DFT results

compound	system	functional	remark	result
SiO$_{2}$-covered Si(111)	O atom (bonded to 1 H at 0.99 Å and 2 Si at 1.75 to 1.86 Å; bonded to the added H; 0.9 Å into the amorphous SiO2 from the interface) at interstitial H (charge +1; 1.4 Å into the amorphous SiO2 from the interface) in a stack	PBEsol ΔSCF on HSE06 geometries	atoms' shifts narrowly missed their lab check; one small model of the interface	O 1s XPS peak shift toward higher binding energy from the average position inside the amorphous SiO$_{2}$ before the defect is introduced 1.88 eV; initial-state component of the O 1s binding-energy shift, referenced to the average peak position inside the pristine a-SiO$_{2}$ 2.88 eV; final-state relaxation component of the oxygen 1s photoemission shift from the average line inside the amorphous SiO$_{2}$ before the defect is introduced -1.00 eV
bare TiO$_{2}$ anatase (101) surface	O atom (bonded to C and Si, and to Ti of the surface) of intact adsorbed SiMe3(OMe), surface coverage 0.86 nm⁻²	HSE06 ΔSCF on r²SCAN+rVV10 geometries	not checked against measurements	core-level O 1s binding-energy shift (relative to O bonded to C and Si in gaseous SiMe3(OMe)) 0.62 eV
amorphous Al$_{2}$O$_{3}$ on an amorphous InGa$_{3}$Zn$_{2}$O$_{8}$ substrate	O atom (bonded to 3 Al at 1.77 to 2.01 Å; 4.1 Å from the defect's centre; 4.1 Å into the amorphous Al2O3 from the other interface) at an O vacancy (charge +2; 5.2 Å into the amorphous Al2O3 from the interface) in a stack	r²SCAN ΔSCF on HSE06 geometries	atoms' shifts narrowly missed their lab check; one small model of the interface	O 1s XPS peak shift toward higher binding energy from the average position inside the amorphous Al$_{2}$O$_{3}$ before the defect is introduced 0.48 eV
amorphous phase of In-Ga-Zn-O with 1:3:6 cation stoichiometry	O atom (of those within 4 Å) whose 1s level changes most at an O vacancy holding one H (charge +1)	r²SCAN ΔSCF	not checked against measurements; a learned potential made the glass; without the cell's charged background, about 0.2 eV higher per unit of positive charge; some sites include a lasting rearrangement of the glass	mean O 1s core-level binding-energy shift over the 3 sites bonded to 1 In, 1 Ga and 2 Zn (relative to the O mean in the defect-free film) 0.42 eV
amorphous Al2O3 between TaN(001) electrodes with 4.8 more O per nm²	O atom (bonded to 2 Al at 1.72 to 1.74 Å and 1 La at 2.36 Å; bonded to the added La; 2.8 Å into the amorphous Al2O3 from the electrode's outer plane) at La on Ta's site (0.8 Å outside the electrode's outer plane) in a stack	r²SCAN ΔSCF	atoms' shifts narrowly missed their lab check; one small model of the interface; the stack has a lower, rebuilt form; includes a wider rearrangement of the stack; atoms move off their sites; the shift's zero is unsure by a few tenths of an eV	O 1s binding energy shift with respect to the average in defect-free amorphous Al$_{2}$O$_{3}$ at 3–5.5 Å from the metal -0.75 eV
a-HfO$_{2}$/1L-WS$_{2}$ heterostructure	O atom (bonded to 1 H at 0.96 Å and 3 Hf at 2.22 to 2.33 Å; bonded to the added H; 6.0 Å into the amorphous HfO2 from the interface) at interstitial H (charge +1; 5.8 Å into the amorphous HfO2 from the interface) in a stack	r²SCAN ΔSCF on HSE06+D3(BJ) geometries	atoms' shifts narrowly missed their lab check; one small model of the interface	XPS binding-energy shift of O 1s from the same atom's defect-free value 2.41 eV
uncovered (110) face of molybdenum	O atom (bonded to C and Hf, and to Mo of the surface; one of 3 alike) of intact adsorbed Hf(OEt)4, surface coverage 0.65 nm⁻²	r²SCAN ΔSCF on r²SCAN+rVV10 geometries	not checked against measurements	core-level O 1s binding-energy shift (relative to O bonded to C and Hf in gaseous Hf(OEt)4, a mean over 4 such atoms, after adding the adsorbate-free surface's work function) -0.56 eV; initial-state part of the O 1s shift (relative to O bonded to C and Hf in gaseous Hf(OEt)4, a mean over 4 such atoms, after adding the adsorbate-free surface's work function) 1.90 eV; final-state (screening) part of the O 1s shift (relative to O bonded to C and Hf in gaseous Hf(OEt)4, a mean over 4 such atoms, after adding the adsorbate-free surface's work function) -2.46 eV
m-HfO$_{2}$	W substituting for Hf next to Si substituting for Hf, charge +2, atom: O with 1 W at 1.87 Å and 2 Hf at 2.30 to 2.35 Å, 1.9 Å from the defect	HSE06 ΔSCF on r²SCAN geometries	such values missed their lab check	O 1s binding energy shift with respect to the corresponding site in the pristine bulk 0.43 eV; O 1s XPS chemical shift vs. the mean of all oxygen sites in the defect-free crystal 0.69 eV
amorphous gallium zinc oxide with an atomic Ga:Zn ratio of 1:1	O atom (neighbours Zn at 1.90 Å (which has 5 O), Zn at 1.94 Å (4 O), Zn at 1.95 Å (4 O)), no defects, quench #5	LAK ΔSCF on r²SCAN geometries	not checked against measurements; a learned potential made the glass	O 1s core-level shift (CLS) from the mean O binding energy in the pristine film -0.84 eV
amorphous indium gallium oxide with an atomic In:Ga ratio of 1:5	O atom (neighbours Ga at 1.82 Å (which has 5 O), Ga at 1.89 Å (5 O), Ga at 1.92 Å (5 O)), no defects, quench #7	HSE06 ΔSCF on r²SCAN geometries	not checked against measurements; a learned potential made the glass	O 1s core-level shift (CLS) from the mean O binding energy in the pristine film -0.41 eV
amorphous In-Ga-Zn oxide (In:Ga:Zn = 1:1:4)	O atom (neighbours Ga at 1.90 Å (which has 4 O), Ga at 1.91 Å (4 O), Zn at 1.95 Å (4 O), Zn at 2.27 Å (4 O); 1.59 Å from the defect) at an O vacancy (charge +2; the missing O was bonded to 1 In, 1 Ga and 2 Zn; nearest metals Zn at 2.1 Å, Zn at 2.3 Å, Ga at 2.3 Å, In at 2.6 Å and Ga at 2.9 Å)	LAK ΔSCF on r²SCAN geometries	not checked against measurements; a learned potential made the glass; without the cell's charged background, about 0.2 eV higher per unit of positive charge	O 1s core-level shift (CLS) from the mean O binding energy in the pristine film 1.24 eV
amorphous phase of In-Ga-Zn-O with 2:1:2 cation stoichiometry	O atom (neighbours Ga at 1.84 Å (which has 4 O), Zn at 2.00 Å (4 O), Zn at 2.07 Å (3 O), Zn at 2.28 Å (4 O); 2.63 Å from the defect) at interstitial H (charge -1; as H on metal; nearest metals Zn at 1.7 Å, Zn at 1.7 Å, In at 3.2 Å, In at 3.2 Å and Zn at 3.5 Å)	HSE06 ΔSCF on r²SCAN geometries	not checked against measurements; a learned potential made the glass; usually not the lowest form at this charge; without the cell's charged background, about 0.2 eV higher per unit of positive charge	O 1s core-level shift (CLS) from the mean O binding energy in the pristine film -0.44 eV
amorphous Ga-Zn oxide (Ga:Zn = 1:2)	O atom (of a hydroxyl; neighbours Zn at 1.99 Å (which has 4 O), Zn at 2.01 Å (4 O), Zn at 2.03 Å (5 O); H at 0.985 Å; 0.99 Å from the defect) at interstitial H (charge +1; as a hydroxyl; nearest metals Zn at 2.4 Å, Zn at 2.4 Å, Zn at 2.4 Å, Ga at 2.6 Å and Zn at 2.8 Å)	HSE06 ΔSCF on r²SCAN geometries	a learned potential made the glass; includes a lasting rearrangement of the glass; without the cell's charged background, about 0.2 eV higher per unit of positive charge	O 1s core-level shift (CLS) from the mean O binding energy in the pristine film 0.77 eV
silanol-terminated SiO$_{2}$ (α-cristobalite, (101) face) with 4.9 single ≡Si–OH sites per nm²	O atom (in C3H9O4Si; bonded to H and O; donating an H bond to O) of the adsorbed product of the step O-SiHMe(OEt)* + O3 → O-SiMe(OEt)(OOOH)* (earlier: SiHMe(OEt)2 binds at O-H and loses OEt as EtOH), surface coverage 0.61 nm⁻²	HSE06 ΔSCF on r²SCAN+rVV10 geometries	not checked against measurements; the product may have lower forms; less sure, as electrons probably drifted into a level that the hole pulls down	BE(O 1s) − BE(O 1s, O bonded to O in O$_{3}$ gas) -1.97 eV
hydroxylated monoclinic ZrO$_{2}$(-111) surface (4.5 bridging OH/nm²)	O atom (bonded to C and Si, and to Zr of the surface; one of 3 alike) of intact adsorbed Si(OEt)4, surface coverage 0.75 nm⁻²	PBEsol ΔSCF on r²SCAN+rVV10 geometries	not checked against measurements; a bond of the surface opens	O 1s BE shift from O bonded to C and Si in TEOS vapor -0.46 eV
monoclinic Ga$_{2}$O$_{3}$	S substituting for O next to Li substituting for Ga, charge +2, on the Ga site with 6 O at 1.94 to 2.07 Å and the O site with 4 Ga at 1.87 to 2.07 Å, atom: O with 1 S at 1.60 Å and 1 Ga at 1.92 Å, 1.6 Å from the defect	PBEsol ΔSCF on r²SCAN geometries	such values missed their lab check	O 1s binding energy shift with respect to the corresponding site in the pristine bulk 2.40 eV; O 1s XPS chemical shift vs. the mean of all oxygen sites in the defect-free crystal 2.18 eV